When a (110)-oriented surface of TiTaIr2 intermetallic (P4/mmm) (d_slab = 10.2 Å) is calculated with r2SCAN+SOC, the work function is 4.6 eV.
We ran PBEsol on Pb2RuBiO6 (P21/c) (remark: not the ground state) and found that its ΔEf is -1.1 eV per atom.
We ran rVV10 on a free-standing 2D crystal of LuSbI6 (C2) (1-layer) and found that its electron affinity (EA) is 3.7 eV.
When a (010)-oriented surface of titanium vanadium oxide TiVO4 (Pmc21) (d_slab = 8.7 Å) is calculated with BEEF-vdW, the net magnetic moment μ is 0.2 Bohr magnetons per atom.
We ran HSE06 on a neutral Ir vacancy in IrO3 (R-3c) (32-atom cell, O-rich) (remark: doubtful: it includes the strain energy of another functional's geometry) and found that its defect formation enthalpy ΔHf is 6.0 eV.
We ran r²SCAN on a (311)-oriented surface of Cu3Au-type TaIr3 (d_slab = 3.5 Å) and found that its E_surf is 3.4 J/m^2.
We ran HSE06 on a (10-11)-oriented surface of Sc4HfAl2 intermetallic (R-3m) (d_slab = 8.2 Å) and found that its work function is 2.8 eV.
We ran PBEsol on a (010)-oriented surface of palladium telluride Pd4Te (Fdd2) (d_slab = 9.9 Å) and found that its electronic density of states near the Fermi level (within about 0.2 eV) is 0.882 states/eV per atom.
When Nb replacing Sc in NaCl-type scandium monosulfide (sublattice concentration 1/16) is calculated with SOGGA, the electronic density of states near the Fermi level (within about 0.4 eV) is 0.542 states/eV per atom.
When the magnesium cadmium lanthanum germanide Mg3Cd3La8Ge2 (I4/mmm) is calculated with r²SCAN, the ΔEf is -0.4 eV per atom.
We ran PET-OMat-S (machine-learned potential) on TaNbNi2Al4 intermetallic (Cm) and found that its average volume per atom is 15 A^3/atom.
We ran HSEsol on Gd2CuO4 (I4/mmm) and found that its net magnetic moment μ is 2.1 Bohr magnetons per atom.
When TaWMo3 (I4mm) is calculated with PBEsol, the elastic stiffness constant C33 is 485.4 GPa, the elastic stiffness constant C44 is 113.3 GPa and the Poisson's ratio (Voigt–Reuss–Hill average) is 0.296.
We ran PBEsol on the (100) surface of Ti2Co2Cu (P4/mbm) (10.0 Å film) and found that its E_surf is 2.4 J/m^2.
We ran PBEsol on a neutral vacancy on the Se sublattice (next to 3 W) in W3MoSe6Te2 (Imm2) (24-site supercell) and found that its calculated largest energy gap near the Fermi level is 0.522 eV and its calculated energy separation between the highest filled and lowest empty states is 0.522 eV.
We ran r2SCAN+rVV10 on Ru replacing Si in 1T-silicon ditelluride (sublattice concentration 1/9) and found that its electronic density of states near the Fermi level (within about 0.4 eV) is 0.487 states/eV per atom.